Calculated properties

Task: estimate the GLLB-SC result for zincblende GeSi.
Answer: electronic band gap (DFT, GLLB-SC) 0.95 eV
Experiment gives Si0.5Ge0.5 (alloy, amorphous) an optical gap of 1.45 eV (film, hydrogenated a-Si,Ge:H, about 50 at.% Ge, glow discharge, Tauc plot).